Crystal	Symmetry	System	Theory	Result
Ge4 O16 Si2 Sn1 Ti1	No. 25	-	rigid-ion Morse (force field)	shear modulus (VRH average) 136.4 GPa; E_VRH 350.0 GPa; max. Γ phonon freq. (computed cell) 989.8 1/cm; enthalpy of mixing ΔH_mix from the Pmmn end members SnGe₂SiO₈ and TiGe₂SiO₈ 2.154 meV per atom; Hill-averaged Poisson ratio 0.283; longitudinal sound velocity vl (polycrystalline) 9.008 km/s
Fe1 Nb1 Se4	No. 8	-	PBE+D3(BJ)	mean layer spacing 6.247 Å
H2 Li1 N1 O3	No. 14	isolated sheet, 2-layer slab	PBEsol+D3(BJ)	EA 3.16 eV
hexagonal close-packed Lu (0001) surface	-	t_film = 13.4 Å	LDA	density of states within about 0.2 eV of the Fermi energy 2.158 states/eV per atom
CdSe	Fm-3m	(110) surface, 4.0 Å film	PBEsol	average nearest-neighbor distance ⟨dNN⟩ 2.592 Å; extent of the slab's atomic coordinates along the surface normal 2.377 Å; shortest interatomic distance d_min 2.592 Å
BiSb3Se3Te3	Cm	neutral Se vacancy (next to 3 Sb), 30-atom cell	rev-vdW-DF2	mean outward displacement of first-shell atoms from the defect site -0.086 Å; maximum host-atom displacement 0.111 Å
ZrNCl	R-3m	sheet, 2 layers	LDA	energy of cleavage 0.15 J m⁻²
ordered ZrGe₀.₅Si₀.₅O₄	No. 82	-	MACE-MPA-0+D3(BJ) (machine-learned potential)	E_form -3.03 eV per atom